DFT results

Q: What does rev-vdW-DF2//r2SCAN+rVV10 give for NMe3 adsorbed on α-cristobalite SiO2(101) with 4.9 single silanols per nm² (0.61 intact molecules per nm²) (remark: the same calculation in r2SCAN+rVV10 missed its lab check)?
A: The E_slab+ads − E_slab − E_ads,free is -0.85 eV.

Task: estimate the RPBE-D3//r2SCAN+rVV10 result for HfBr4 adsorbed on Si(100)-(2×1), with one OH and one H on each dimer, and every OH on the same side of the row (coverage 0.85 per nm², intact) (remark: not checked against measurements).
Answer: E_slab+ads − E_slab − E_ads,free -0.95 eV

Task: estimate the HSE06-D3//r2SCAN+rVV10 result for RuCp2 adsorbed on amorphous HfO2 with 6.7 F per nm² (0.84 intact molecules per nm²) (remark: not checked against measurements; one small patch, and a learned potential made the glass; the surface is metastable, as it has a lower form).
Answer: E_slab+ads − E_slab − E_ads,free -1.27 eV

Task: estimate the rev-vdW-DF2//r2SCAN+rVV10 result for SiMe3F adsorbed on hydroxylated anatase TiO2(001), with 4.7 terminal OH per nm² (0.78 intact molecules per nm²) (remark: not checked against measurements; the real surface's reconstruction is left out).
Answer: E_slab+ads − E_slab − E_ads,free -0.52 eV

Q: What does rev-vdW-DF2 give for AlMe3 adsorbed on Ru(0001), with a full layer of H in fcc hollows (0.99 intact molecules per nm²) (remark: not checked against measurements; counts from the monomer, though the vapour can be largely dimers)?
A: The E_slab+ads − E_slab − E_ads,free is -0.50 eV.

Q: What does r2SCAN+rVV10 give for hydroxylated α-Al₂O₃(0001) (15.3 bridging OH per nm²) with adsorbed SiCl₃ (0.73 intact molecules per nm²) (remark: not checked against measurements; a bond of the surface opens)?
A: The E_slab+ads − E_slab − E_ads,free is -0.99 eV.

Task: estimate the rev-vdW-DF2 result for 1,3-dimethylimidazol-2-ylidene adsorbed on Mo(110), with half a layer of O in threefold hollows (2×1) (0.89 intact molecules per nm²) (remark: not checked against measurements).
Answer: E_slab+ads − E_slab − E_ads,free -1.78 eV

Task: estimate the rev-vdW-DF2 result for MoF₆ adsorbate on the clean (111) surface of rhodium (1.01 intact molecules per nm²) (remark: the same calculation in r2SCAN+rVV10 missed its lab check).
Answer: E_slab+ads − E_slab − E_ads,free -0.69 eV

Task: estimate the ωB97M-V//r2SCAN+rVV10 result for CF2 adsorbed on bare wurtzite ZnO(10-10) (coverage 0.75 per nm², intact) (remark: not checked against measurements; a bond of the surface opens).
Answer: E_slab+ads − E_slab − E_ads,free -2.20 eV

Task: estimate the rev-vdW-DF2 result for butanal adsorbed on bare W(110) (0.88 intact molecules per nm²) (remark: the same calculation in r2SCAN+rVV10 missed its lab check).
Answer: E_slab+ads − E_slab − E_ads,free -2.38 eV

Task: estimate the rev-vdW-DF2//r2SCAN+rVV10 result for adsorption structure of SiHCl₃ on bare, non-hydroxylated m-ZrO₂(-111) (0.75 intact molecules per nm²) (remark: not checked against measurements; at best metastable, as a reacted form is lower in r2SCAN+rVV10).
Answer: E_slab+ads − E_slab − E_ads,free -1.22 eV

Q: What does optB88-vdW//rev-vdW-DF2 give for surface-bound SiH₃N(CH₃)₂ on silicon-terminated Mo₃Si(110) (remark: the same calculation in rev-vdW-DF2 missed its lab check)?
A: The chemisorption or physisorption energy (negative if bound) is -2.10 eV and the formation energy referenced to gas-phase CH₄, NH₃, SiH₄ and H₂ is -0.52 eV.

Task: estimate the optB88-vdW//rev-vdW-DF2 result for ring-closed CH(SiI₃)CHCHCHCH adsorbed on the silicon-terminated (10-12) face of NbSi₂ (remark: the same calculation in rev-vdW-DF2 missed its lab check).
Answer: chemisorption or physisorption energy (negative if bound) -1.52 eV and formation energy referenced to gas-phase HI, SiH₄, CH₄ and H₂ 2.19 eV

Q: What does RPBE-D3//r2SCAN+rVV10 give for SiHMe3 adsorbed on Si0.5Ge0.5(100)-(2×1), with one H on each dimer atom (0.82 intact molecules per nm²) (remark: not checked against measurements; one random arrangement of the alloy)?
A: The E_slab+ads − E_slab − E_ads,free is -0.33 eV.

Task: estimate the r2SCAN+rVV10 result for O₂ on C-type (bixbyite) Y₂O₃(111) after fluorination to 3.1 bridging F per square nanometre (0.52 intact molecules per nm²) (remark: not checked against measurements).
Answer: E_slab+ads − E_slab − E_ads,free -0.27 eV

Task: estimate the RPBE-D3//r2SCAN+rVV10 result for SiH2Cl2 adsorbed on bare α-MoO3(010) (coverage 0.77 per nm², intact) (remark: not checked against measurements; at best metastable, as a reacted form is lower in r2SCAN+rVV10).
Answer: E_slab+ads − E_slab − E_ads,free -0.27 eV

Task: estimate the ωB97M-V//r2SCAN+rVV10 result for SiMe2(NMe2)2 adsorbed on bare rutile SnO2(110) (0.78 intact molecules per nm²) (remark: not checked against measurements; depends on the slab's thickness; at best metastable, as a reacted form is lower in r2SCAN+rVV10).
Answer: E_slab+ads − E_slab − E_ads,free -2.57 eV

Q: What does rev-vdW-DF2 give for CO2 adsorbed on TiN(111), with a full layer of O in the places of the next N (coverage 1.08 per nm², intact) (remark: not checked against measurements; an idealized termination)?
A: The E_slab+ads − E_slab − E_ads,free is -0.16 eV.

Task: estimate the RPBE-D3//r2SCAN+rVV10 result for TaCl₅ adsorbate on a clean InP(110) substrate (0.68 intact molecules per nm²) (remark: the same calculation in r2SCAN+rVV10 missed its lab check).
Answer: E_slab+ads − E_slab − E_ads,free -1.57 eV

Q: What does rev-vdW-DF2 give for surface-bound Si(CH₃)₃(OC(CF₃)(CHC(CF₃)(O))) on Ir(111) (remark: this method missed its lab check)?
A: The chemisorption or physisorption energy (negative if bound) is -2.08 eV and the formation energy against CH₄(g), SiH₄(g), H₂O(g), HF(g) and H₂(g) is 7.83 eV.

Task: estimate the RPBE-D3//r2SCAN+rVV10 result for atomic H adsorbed on GaN(0001), with three Cl for every four top Ga atoms (areal density of adsorbates: 0.95 nm⁻²) (remark: not checked against measurements; the slab has an unscreened polarization field; a bond of the surface opens).
Answer: E_slab+ads − E_slab − E_ads,free -0.98 eV and adsorption energy E_ads, with ½ E(H₂) as the adsorbate reference 1.31 eV